DFT results

According to r2SCAN on HSE06 geometries, a Te dopant on an O site in baddeleyite-type hafnia (charge +1, spin 1/2, on the O site with 3 Hf at a mean 2.08 Å, about C1 symmetry, nucleus: Te with 2 O at 2.43 to 2.63 Å and 4 Hf at 2.58 to 2.93 Å, part of the defect and with the most spin) (remark: this charge is never the stable one; the isotropic part lacks core polarization; in a test radical the isotropic part was over 25% off the all-electron value) has an A_iso(¹²⁵Te) of 19.8 MHz and an anisotropic ¹²⁵Te hyperfine constant b (A∥ = a + 2b) of -715 MHz.
According to PBEsol on HSE06 geometries, a defect pair of a Si dopant on a Ga site and a Te dopant on a P site in zinc-blende gallium phosphide (space group No. 216) (charge +1, spin 1/2, about C3v symmetry, nucleus: Te with 3 Ga at 2.64 Å and 1 Si at 2.87 Å, part of the defect, 2.87 Å from the atom with the most spin) (remark: this charge is never the stable one; the isotropic part lacks core polarization; in a test radical the isotropic part was over 25% off the all-electron value) has an A_iso(¹²⁵Te) of -1126 MHz and an anisotropic ¹²⁵Te hyperfine constant b (A∥ = a + 2b) of -20.9 MHz.